Computed values

Compound & Space group & Case & Theory & Result \\
\hline
hexagonal FeGe & P6/mmm & +1.5% uniaxial strain along [0001] & PBEsol+DMFT & largest long-lived d-shell local moment in the paramagnetic state 1.235 μB; largest instantaneous d-electron local moment 2.038 μB; QP mass enhancement 3.029 \\
Sr2CuFeO3Se & P4/nmm & - & PBEsol+DMFT & largest long-lived d-shell local moment in the paramagnetic state 4.635 μB; largest instantaneous d-electron local moment 4.669 μB \\
Cd4Mn6TeS3Se6 & Pm & on the lattice of Cd4Zn6TeS3Se6 & PBEsol+DMFT & largest long-lived d-shell local moment in the paramagnetic state 4.768 μB; largest instantaneous d-electron local moment 4.792 μB \\
Mn$_2$B$_3$ & P6$_3$/mmc & - & PBEsol+DMFT & largest long-lived d-shell local moment in the paramagnetic state 0.218 μB; largest instantaneous d-electron local moment 1.845 μB; QP mass enhancement 1.318 \\
FePd3Ni4 & I4/mmm & - & PBEsol+DMFT & largest long-lived d-shell local moment in the paramagnetic state 2.773 μB; largest instantaneous d-electron local moment 2.923 μB \\
KYFeCl$_6$ & P312 & - & PBEsol+DMFT & largest long-lived d-shell local moment in the paramagnetic state 3.862 μB; largest instantaneous d-electron local moment 3.880 μB \\
TaNb$_3$Co$_8$Al$_4$ & Pm$\bar{3}$m & - & PBEsol+DMFT & largest long-lived d-shell local moment in the paramagnetic state 0.531 μB; largest instantaneous d-electron local moment 1.704 μB; QP mass enhancement 1.980 \\
Pd3InSn2 & P-6m2 & at 1 GPa & PBEsol+DMFT & largest long-lived d-shell local moment in the paramagnetic state 0.015 μB; largest instantaneous d-electron local moment 0.686 μB; QP mass enhancement 1.011 \\
Nb$_3$Fe & P4/mmm & - & PBEsol+DMFT & largest long-lived d-shell local moment in the paramagnetic state 0.631 μB; largest instantaneous d-electron local moment 1.942 μB; QP mass enhancement 1.534 \\
CaCoGe & P4/nmm & at 6 GPa & PBEsol+DMFT & largest long-lived d-shell local moment in the paramagnetic state 0.184 μB; largest instantaneous d-electron local moment 1.387 μB; QP mass enhancement 1.240 \\
Ta$_3$Mn$_8$Mg & P3m1 & - & PBEsol+DMFT & largest long-lived d-shell local moment in the paramagnetic state 0.733 μB; largest instantaneous d-electron local moment 2.114 μB; QP mass enhancement 1.525 \\
LiVIrAl & F$\bar{4}$3m & - & PBEsol+DMFT & largest long-lived d-shell local moment in the paramagnetic state 0.102 μB; largest instantaneous d-electron local moment 1.888 μB; QP mass enhancement 1.200 \\
Mn$_2$Fe$_3$Pt$_3$ & R$\bar{3}$m & on the lattice of Mn2Fe3Co3 & PBEsol+DMFT & largest long-lived d-shell local moment in the paramagnetic state 1.026 μB; largest instantaneous d-electron local moment 2.030 μB; QP mass enhancement 1.683 \\
Co$_4$AgRu$_5$ & P4/mmm & - & PBEsol+DMFT & largest long-lived d-shell local moment in the paramagnetic state 0.467 μB; largest instantaneous d-electron local moment 1.588 μB; QP mass enhancement 1.576 \\
Ni$_5$GaAs & P4/mmm & - & PBEsol+DMFT & largest long-lived d-shell local moment in the paramagnetic state 0.049 μB; largest instantaneous d-electron local moment 1.000 μB; QP mass enhancement 1.365 \\
FeMnNi$_3$ & Cmcm & - & PBEsol+DMFT & largest long-lived d-shell local moment in the paramagnetic state 3.315 μB; largest instantaneous d-electron local moment 3.526 μB \\